Simulation summary

We ran SOGGA on the strontium nickel ruthenium germanide Sr₂NiRu₃Ge₄ in C222 (remark: doubtful: the cell and its end members may not have kept one structure) and found that its alloy formation enthalpy from the I4/mmm parent compounds SrRu₂Ge₂ and SrNi₂Ge₂ is -10.20 meV atom⁻¹.